Calculated properties

Within DFT-r2SCAN, an added Cu atom in a-Si3N4 (charge +1, mean over cells) (remark: not checked against measurements; a learned potential made the glass; the guest binds to a flaw of the glass in some cells) is found to have an activation barrier for moving 10 Å from the ground-state site of 2.55 eV.
an interstitial Cs atom in fluorinated silicate glass (SiOF) containing 7% F (charge +1, mean over cells) was studied in DD-PBE0 on r2SCAN geometries (remark: not checked against measurements; the glass is a bond-switching model), where its activation barrier for moving 10 Å from the ground-state site equals 1.86 eV.
Within r2SCAN+rVV10 on r2SCAN geometries, Ga dissolved interstitially in amorphous silicon nitride SiN:H with 20% H (charge +1, mean over cells) (remark: not checked against measurements; the glass is a bond-switching model; a lower path may be missing; the guest binds to a flaw of the glass in some cells) is found to have an activation barrier for moving 10 Å from the ground-state site of 2.18 eV.
Within DFT-r2SCAN, an added Ru atom in a-MgSiO3 (charge +1, mean over cells) (remark: not checked against measurements; a learned potential made the glass; a lower path may be missing) is found to have an activation barrier for moving 10 Å from the ground-state site of 2.12 eV.
Within DD-PBE0 on r2SCAN geometries, an extra Ge atom in hydrogenated amorphous silicon carbonitride (SiCN:H) with 39% H (charge 0, mean over cells) (remark: not checked against measurements; the glass is a bond-switching model; a lower path may be missing) is found to have an activation barrier for moving 10 Å from the ground-state site of 3.11 eV.
an extra Al atom in porous organosilicate glass (SiCOH) with two methyl groups to three Si (charge +1, mean over cells) was studied in HSE06 on r2SCAN geometries (remark: not checked against measurements; the glass is a bond-switching model), where its activation barrier for moving 10 Å from the ground-state site equals 3.77 eV.
Within PBEsol on r2SCAN geometries, an extra Al atom in amorphous Si2N2O (charge 0, mean over cells) (remark: not checked against measurements; a learned potential made the glass; a saddle is unconfirmed; a lower path may be missing; charge or spin leaves the guest in some cells; the guest binds to a flaw of the glass in some cells) is found to have an activation barrier for moving 10 Å from the ground-state site of 4.06 eV.
an interstitial Bi in OSG (SiCOH) (a quarter of bridging linkages CH2) (charge 0, mean over cells) was studied in DD-PBE0 on r2SCAN geometries (remark: not checked against measurements; the glass is a bond-switching model; a saddle is unconfirmed), where its activation barrier for moving 10 Å from the ground-state site equals 1.81 eV.
Within PBEsol on r2SCAN geometries, an interstitial Ca atom in fluorinated silicate glass (SiOF) containing 7% F (charge +2, mean over cells) (remark: not checked against measurements; the glass is a bond-switching model) is found to have an activation barrier for moving 10 Å from the ground-state site of 0.89 eV.
Within DFT-r2SCAN, an added Cu atom in a-La2O3 (charge +1, mean over cells) (remark: not checked against measurements; a learned potential made the glass; a lower path may be missing) is found to have an activation barrier for moving 10 Å from the ground-state site of 2.51 eV.
Within PBEsol on r2SCAN geometries, an extra Ru atom in amorphous SiO2 with one OH group to six Si (charge 0, mean over cells) (remark: not checked against measurements; the glass is a bond-switching model; a lower path may be missing) is found to have an activation barrier for moving 10 Å from the ground-state site of 2.04 eV.
interstitially incorporated Li in H-containing amorphous SiOCN (11% H) (charge +1, mean over cells) was studied in HSE06 on r2SCAN geometries (remark: not checked against measurements; the glass is a bond-switching model), where its activation barrier for moving 10 Å from the ground-state site equals 0.87 eV.
an added Co atom in a-HfSiO4 (charge 0, mean over cells) was studied in DD-PBE0 on r2SCAN geometries (remark: not checked against measurements; a learned potential made the glass; charge or spin leaves the guest in some cells; an electronic state is unsure), where its activation barrier for moving 10 Å from the ground-state site equals 1.23 eV.
an added Ca atom in a-AlN (charge +2, mean over cells) was studied in DFT-r2SCAN (remark: not checked against measurements; a learned potential made the glass; a lower path may be missing), where its activation barrier for moving 10 Å from the ground-state site equals 3.53 eV.
Within DD-PBE0 on r2SCAN geometries, an extra Mg atom in organosilicate glass (SiCOH) with two methyl groups to three Si (charge +2, mean over cells) (remark: not checked against measurements; the glass is a bond-switching model; a saddle is unconfirmed) is found to have an activation barrier for moving 10 Å from the ground-state site of 2.09 eV.
an added Na atom in a-Si4O5N2 (charge 0, mean over cells) was studied in DD-PBE0 on r2SCAN geometries (remark: not checked against measurements; a learned potential made the glass; charge or spin leaves the guest in some cells), where its activation barrier for moving 10 Å from the ground-state site equals 1.41 eV.
Within HSE06 on r2SCAN geometries, an interstitial Ru in p-OSG (SiCOH), CH3/Si = 2/3 (charge +1, mean over cells) (remark: not checked against measurements; the glass is a bond-switching model; a saddle is unconfirmed) is found to have an activation barrier for moving 10 Å from the ground-state site of 0.77 eV.
an interstitial Na solute atom in hydrogenated amorphous silicon carbonitride SiCN:H (21% H) (charge +1, mean over cells) was studied in DD-PBE0 on r2SCAN geometries (remark: not checked against measurements; the glass is a bond-switching model; the guest binds to a flaw of the glass in some cells), where its activation barrier for moving 10 Å from the ground-state site equals 1.69 eV.
Within DFT-r2SCAN, Ba dissolved interstitially in amorphous silicon nitride SiN:H with 20% H (charge 0, mean over cells) (remark: not checked against measurements; the glass is a bond-switching model; a lower path may be missing; may be too low, as a lower state was found) is found to have an activation barrier for moving 10 Å from the ground-state site of 4.16 eV.
an added Li atom in a-In2O3 (charge +1, mean over cells) was studied in r2SCAN+rVV10 on r2SCAN geometries (remark: not checked against measurements; a learned potential made the glass), where its activation barrier for moving 10 Å from the ground-state site equals 1.41 eV.
Within DFT-r2SCAN, an added Mo atom in a-Ta2O5 (charge +5, mean over cells) (remark: not checked against measurements; a learned potential made the glass; a saddle is unconfirmed; a lower path may be missing) is found to have an activation barrier for moving 10 Å from the ground-state site of 3.89 eV.
an added Na atom in a-SiO2 (charge +1, mean over cells) was studied in PBEsol on r2SCAN geometries (remark: the same calculation in r2SCAN missed its lab check; a learned potential made the glass), where its activation barrier for moving 10 Å from the ground-state site equals 0.42 eV.
Within r2SCAN+rVV10 on r2SCAN geometries, an added Tl atom in a-Si3N4 (charge +1, mean over cells) (remark: not checked against measurements; a learned potential made the glass; the guest binds to a flaw of the glass in some cells; a lower path may be missing) is found to have an activation barrier for moving 10 Å from the ground-state site of 6.26 eV.
an extra K atom in amorphous SiO2 with one OH group to six Si (charge +1, mean over cells) was studied in HSE06 on r2SCAN geometries (remark: not checked against measurements; the glass is a bond-switching model), where its activation barrier for moving 10 Å from the ground-state site equals 0.89 eV.